DFT results

According to PBEsol ΔSCF on r2SCAN+rVV10 geometries, an O atom (bonded to C and Hf; one of 4 alike) of intact adsorbed Hf(OiPr)4 on (101) surface of α-cristobalite SiO₂ with a single-silanol density of 4.9 nm⁻² (coverage 0.61 per nm²) (remark: its lab check passed, but had no case like this; at best metastable, as a reacted form is lower) has a binding energy E_b of the oxygen 1s level with respect to the vacuum level of the surface without adsorbates (calibrated to one measured line) of 536.32 eV and an oxygen 1s core-electron binding energy shift (ΔCEBE) from the same level in the substrate of -1.62 eV.

According to r2SCAN ΔSCF on r2SCAN+rVV10 geometries, a Zr atom (bonded to 3 N and 5 C, and to O of the surface) of intact adsorbed ZrCp(NMe2)3 on clean MgO(100) slab (coverage 0.71 per nm²) (remark: not checked against measurements; a bond of the surface opens; less sure for a transition metal in a compound) has a core-level Zr 3d5/2 binding-energy shift (relative to Zr bonded to 3 N and 5 C in gaseous ZrCp(NMe2)3) of 0.14 eV, an initial-state part of the Zr 3d5/2 shift (relative to Zr bonded to 3 N and 5 C in gaseous ZrCp(NMe2)3) of 1.07 eV and a final-state (screening) part of the Zr 3d5/2 shift (relative to Zr bonded to 3 N and 5 C in gaseous ZrCp(NMe2)3) of -0.93 eV.

At the HSE06 level, the Ti interstitial (Tiᵢ) in As₂Se₃ (space group #12) (remark: a lower state may be missing; the guest may have taken a host atom's site; unreliable, as a larger cell changes the relaxation energy greatly; this method missed its lab check on levels) shows a Franck–Condon shift for hole capture at charge +2 of 0.66 eV and an average phonon energy for hole capture in charge state +2 of 17 meV.

At the TASK on r2SCAN+rVV10 geometries level, 2H-MoSe₂ (space group P63/mmc) with N replacing 2.08% of the Se atoms (6.7×10²⁰ cm⁻³) (bulk layered crystal, periodic array of neutral dopants, at the undoped r2SCAN+rVV10 lattice, no spin-orbit coupling) (remark: not checked against measurements; its carriers are neither clearly free nor bound; the valence band edge is ill-defined) shows a computed mean energy of the minority-spin in-gap impurity band above the valence band maximum of 0.12 eV, a computed lowest energy of the in-gap impurity band in the minority-spin channel with respect to the valence band edge of 0.02 eV, a computed in-gap impurity band (IB) upper edge for minority spin (VBM = 0) of 0.27 eV, an occupation of the minority-spin impurity band in the band gap of 20 %, a proportion of the impurity-induced minority-spin gap states residing on nitrogen of 12 % and a percentage of the dopant-induced minority-spin band in the gap residing on the atoms next to nitrogen of 17 %.

According to RPBE on rescaled r2SCAN geometries, cleavage through a sheet of Hf on Al sites in the (111) plane of Al (space group #225) (3.63 Hf per nm² or 1 per 4 primitive cells of the plane, neutral cell, cut between atomic planes 2.30 Å apart) (remark: not checked against measurements) has a relaxed W_sep (total for the two surfaces) of 1.694 J m⁻².

At the a mean-field microkinetic model on rev-vdW-DF2 (worse than guessing on published processes) level, thermal ALD of Ir on Ir(111) from Ir(MeCp)(cod), then HCHO (doses: 10 Pa for 2 s then 100 Pa for 10 s, with 5 s purges, cod: 1,5-cyclooctadiene) (remark: this model missed its lab check; the model has no sink for the precursor's carbon, so any that stays limits growth; no growth of Ir, with solid C favoured; that may be false, as this functional puts deposition too far uphill) shows a net Ir deposition per ALD cycle at 100 °C of 0.00 atoms/nm², a net Ir deposition per ALD cycle at 200 °C of 0.00 atoms/nm², a net Ir deposition per ALD cycle at 300 °C of 0.00 atoms/nm² and a net Ir deposition per ALD cycle at 400 °C of 0.00 atoms/nm².

At the HSE06 level, Si_3≡Si• + F near the HfO₂/Si(001) interface (0.7 Å into the Si from interface 2, the lower (001) face of Si against HfO2) (remark: one site in one model; the site was built around H, so may be tight; a lower structure may be missing; the passivant also bonds to other atoms; not checked against measurements) shows an energy required to remove the F atom to a free neutral atom at fixed defect charge 0 of 6.03 eV, a BE relative to gas-phase atomic F (E_F − E_V = 0 in Si, positive = favorable binding) of 6.03 eV, a binding energy referenced to a single F atom in vacuum (Fermi level midway between the Si VBM and CBM, positive for exothermic binding) of 5.51 eV and an E_b vs. free F atom (E_F = E_C of Si, positive if bound) of 4.95 eV.

At the r2SCAN+rVV10//rev-vdW-DF2 level, the reaction cyclo[CH(SiH)CHCHCHCH]* → cyclo[CH(Si)CHCHCHCH]* + H* on Ni/Si-terminated NiSi(010) (axes b < a < c) (remark: not checked against measurements) shows a reaction energy at infinite separation of the adsorbed species of 0.43 eV.

At the RPBE-D3(0) on r2SCAN+rVV10 geometries level, one H atom + pristine monolayer graphene (free-standing) (remark: r2SCAN+rVV10 missed the one such barrier measured; partly strain, at r2SCAN+rVV10's lattice constant) shows an energy at the permeation saddle point (free-atom limit taken as zero) of 3.38 eV and an energy relative to ½ H2 (at the transition state for passing through) of 5.67 eV.

According to harmonic transition-state theory on r2SCAN+rVV10//rev-vdW-DF2, the decomposition of surface-bound Ru(CH₃)Cl₃ to surface-bound RuCl₃ and CH₃ on aluminum-terminated RuAl(100) (remark: the same calculation in rev-vdW-DF2 missed its lab check on barriers; a bond is so stretched that an adsorbate may be little more than its pieces; further bonds break past the saddle) has a common logarithm of the rate constant of the back reaction in s⁻¹ per site, at 300 °C and unit coverages of 3.8.

According to ωB97M-V//ωB97X-D3(BJ), the gas-phase dissociative electron attachment e⁻ + SiH3(NHtBu) → SiH3⁻ + NHtBu (remark: not checked against measurements) has a 0 K thermochemical threshold energy of 2.70 eV.

At the r2SCAN level, an O atom (neighbours Ga at 1.84 Å (which has 3 O), Zn at 1.92 Å (3 O), Zn at 1.94 Å (4 O); 2.8 Å from the defect) at an O vacancy (charge +1; the missing O was bonded to 1 Ga and 3 Zn; nearest metals Ga at 1.8 Å, Zn at 2.3 Å, Zn at 2.3 Å, Zn at 2.4 Å and Zn at 3.5 Å) in amorphous Ga-Zn mixed oxide with a molar Ga-to-Zn ratio of 1:5 (remark: not checked against measurements; a learned potential made the glass; this form is never the stable one in HSE06) shows a ¹⁷O isotropic hyperfine coupling constant of -47.8 MHz, a ¹⁷O hyperfine coupling A_xx (smallest-magnitude principal value) of -28.2 MHz, a ¹⁷O hyperfine coupling A_yy (intermediate-magnitude principal value) of -28.5 MHz and a principal value of A(¹⁷O) with the largest magnitude of -86.9 MHz.